Simulation summary

| Crystal | Symmetry | Case | experiment | Theory | Heat of formation [eV per atom] |
|---|---|---|---|---|---|
| Ti₅Mn₇ | P3̄m1 | without spin polarization | - | DFT-r2SCAN | 0.02 |
| Ca₃In₂As₄ | Pnnm | - | - | r²SCAN+rVV10 | -1.04 |
| takedaite (Ca₃(BO₃)₂) | - | - | formation enthalpy -3421.3 kJ/mol (298 K) | DFT-r2SCAN | -3.15 |
| HfNb₂C₃ | Immm | - | - | DFT-r2SCAN | -0.80 |
| spinel NiRh₂S₄ | - | - | - | DFT-r2SCAN | -0.59 |
| TiTaN₂ | P4/mmm | - | - | DFT-r2SCAN | -1.50 |
| Sr₉Sn₃N₂ | P3̄m1 | - | - | r²SCAN+rVV10 | -0.83 |
| Ba₇SnW₈N₂₄ | P1 | - | - | DFT-HSE06 | -0.50 |
| TaFe₂B₂ | I4/mmm | - | - | DFT-r2SCAN | -0.45 |
| P4S5 | P21/m | - | P4S5 (P21): formation enthalpy -72.8 kcal/mol (298 K) | r²SCAN+rVV10 | -0.18 |
| TaN | P-62m | - | TaN (hexagonal): formation enthalpy -252.5 kJ/mol | r²SCAN+rVV10 | -1.43 |
| A15 V₃Sb | Pm3̄n | - | - | DFT-r2SCAN | -0.28 |
| chalcopyrite CuBSe₂ | I4̄2d | - | - | DFT-HSE06 | -0.24 |
| B1 LuTe | - | - | - | DFT-PBEsol | -1.11 |
| MgSbO₂Cl | P2₁/m | - | - | DFT-r2SCAN | -1.98 |
| Sc₃GaO₆ | Ia3̄ | without spin polarization | - | DFT-r2SCAN | -3.37 |